* orthorhombic MnGe<sub>2</sub>SeTe<sub>2</sub> (No. 71): PET-OMat-S (machine-learned potential) (remark: not the ground state) V/N 25.0 Å³/atom
* InAlS2 (C2/c): SevenNet-l3i5 (machine-learned potential) (remark: doubtful: it relaxed to a cell whose proportions differ from the given one's by over 8%) min. optical phonon freq. at Γ (imag. as negative) 48.38 cm⁻¹
* tetragonal In<sub>4</sub>GeP<sub>2</sub>Te (No. 121): DFT (r2SCAN) formation energy per atom -0.28 eV atom⁻¹
* trigonal MgRhF<sub>6</sub> (No. 147): hybrid DFT (HSE06) maximum local spin moment 0.738 μB